When Hf1 O8 Si2 Sn1 (space group #42) is calculated with SevenNet-0 (machine-learned potential) (remark: doubtful: the cell and its end members may not have kept one structure), the mixing enthalpy with respect to Fmmm HfSiO₄ and Fmmm SnSiO₄ is -25.70 meV per atom.